HISS+SOC run on Rh2PtTi2Al2 [P21/m], superlattice, 2/2 stacking finished: hole mass (harmonic mean over directions) = 0.968 m_e
TASK run on RbBaP [F-43m] (remark: doubtful) finished: hole mass (harmonic mean over directions) = 1.422 m_e